First-principles data

Within LDA, a (001)-cut slab of PtCo2 (about 11 Å thick) is found to have a magnetic moment of 1.29 Bohr magnetons per atom.

Within PBEsol, a (100)-cut slab of CoCdOS (about 11 Å thick (on the ordered crystal's own axes), with Zn for the outermost Cd) (remark: doubtful: the cells may differ in a second way, such as a distortion that only some of them made, so their differences needn't come from the stated change) is found to have a magnetic moment of 0.50 Bohr magnetons per atom.